Calculated properties

According to r²SCAN, LaCuGeO (P4/nmm, tetragonal) has a ρ of 6.68 g/cm^3, an energy relative to competing phases of 44 meV/atom, a cohesive energy (E$_{coh}$) of 5.38 eV atom⁻¹ and a N(E$_{F}$) of 0.28 per eV per atom. Measurements on SnS2 (P-3m1) find a cohesive energy of 3.49 eV per atom (heats of formation). Measurements on SnS2 (berndtite, P-3m1) find a density of 4.5 g/cm³ (synthetic). At the r²SCAN+rVV10 level, tin disulfide (SnS$_{2}$) (P-3, trigonal) shows a ρ of 4.23 g/cm^3, an energy relative to competing phases of 9 meV/atom and a cohesive energy (E$_{coh}$) of 3.72 eV atom⁻¹. According to r²SCAN, BaAg$_{3}$ZnTa$_{3}$O$_{12}$ (R-3, rhombohedral) has a ρ of 8.58 g/cm^3, an energy relative to competing phases of 89 meV/atom, a cohesive energy (E$_{coh}$) of 5.64 eV atom⁻¹ and a N(E$_{F}$) of 0.24 per eV per atom. According to r²SCAN+rVV10, Ti$_{5}$Re$_{4}$Hg$_{3}$ (P4/mmm, tetragonal) has a ρ of 13.20 g/cm^3, an energy relative to competing phases of 42 meV/atom, a cohesive energy (E$_{coh}$) of 5.21 eV atom⁻¹ and a N(E$_{F}$) of 0.56 per eV per atom. According to r²SCAN, Ti2W2Pt2C3 (P-3m1) has a ρ of 13.60 g/cm^3, a cohesive energy (E$_{coh}$) of 7.10 eV atom⁻¹ and a N(E$_{F}$) of 0.524 per eV per atom. As measured, SiS2 (Ibam) has a density of 2020 kg/m³ (298 K) and a cohesive energy of 4.21 eV per atom (heats of formation). According to r²SCAN+rVV10, orthorhombic silicon disulfide (Ibam, orthorhombic) has a ρ of 2.10 g/cm^3, an energy relative to competing phases of 8 meV/atom and a cohesive energy (E$_{coh}$) of 4.39 eV atom⁻¹. At the r²SCAN+rVV10 level, Cu6Al5IrTe12 (I-4) shows a ρ of 5.81 g/cm^3, an energy relative to competing phases of 91 meV/atom, a cohesive energy (E$_{coh}$) of 3.67 eV atom⁻¹ and a N(E$_{F}$) of 0.17 per eV per atom. At the r²SCAN+D4 level, GaSiTe (R-3m, rhombohedral) shows a ρ of 4.64 g/cm^3 and an energy relative to competing phases of 28 meV/atom. According to r²SCAN, LiGdMgN$_{2}$ (P3m1, trigonal) has a ρ of 5.82 g/cm^3, an energy relative to competing phases of 28 meV/atom and a cohesive energy (E$_{coh}$) of 4.53 eV atom⁻¹. At the r²SCAN+rVV10 level, Al$_{2}$SeS$_{2}$ (Cc, monoclinic) shows a ρ of 2.92 g/cm^3, an energy relative to competing phases of 20 meV/atom and a cohesive energy (E$_{coh}$) of 4.42 eV atom⁻¹. According to r²SCAN, Y9Mg17 (Cmmm) has a ρ of 3.01 g/cm^3, an energy relative to competing phases of 26 meV/atom, a cohesive energy (E$_{coh}$) of 2.64 eV atom⁻¹ and a N(E$_{F}$) of 0.54 per eV per atom. At the r²SCAN level, Zr$_{4}$Pt$_{4}$In$_{3}$Te (P-43m, cubic) shows a ρ of 10.26 g/cm^3, an energy relative to competing phases of 23 meV/atom, a cohesive energy (E$_{coh}$) of 5.56 eV atom⁻¹ and a N(E$_{F}$) of 1.00 per eV per atom.